First-principles data

interstitial C at the Σ3 (112)[1-10] symmetric tilt grain boundary in L12 Al3Sc (A = 1.64 nm² per solute) was studied in r2SCAN (remark: not checked against measurements), where its segregation energy of the most favorable segregation site, with respect to an interstitial site in bulk Al$_{3}$Sc (negative for binding) equals -0.79 eV.